Q: What does r²SCAN give for an O atom (bonded to 1 Ga and 2 Zn; 3.18 Å from the defect) at interstitial H (charge +1; as a hydroxyl; nearest metals Zn at 2.3 Å, Zn at 2.5 Å, Ga at 2.6 Å, Zn at 2.8 Å and Zn at 2.9 Å) in amorphous Ga-Zn mixed oxide with a molar Ga-to-Zn ratio of 1:2 (remark: not checked against measurements; a learned potential made the glass; without the cell's charged background, about 0.2 eV higher per unit of positive charge; with the core hole its sign may differ)?
A: The initial-state O 1s core-level shift (CLS) from the mean O binding energy in the defect-free film is 0.02 eV and the initial-state chemical shift of the O 1s XPS binding energy from the same atom's defect-free value is 0.10 eV.